Calculated properties

[DFT-HSE06] B-O₅Ta₂, Ta-site La (remark: the carriers may be the host's own; a charge may not be stable; a further charge may be stable): highest stable charge state = 4 e
[r2SCAN with HSE06 band edges] trigonal FOY, F-site N (remark: a further charge may be stable; the carriers may be the host's own; a charge may not be stable): highest stable charge state = 4 e
[r2SCAN with HSE06 band edges] monoclinic HfO₂, O-site P, substitutional on Wyckoff letter e (multiplicity 4), CN(Hf) = 3, CN(O) = 1, overall mean neighbour distance 2.19 Å (remark: a further charge may be stable; this method missed its lab check): highest stable charge state = 5 e, lowest stable charge state q = -1 e
[DFT-HSE06] rhombohedral MoS₂, Mo-site Na: highest stable charge state = 0.00 e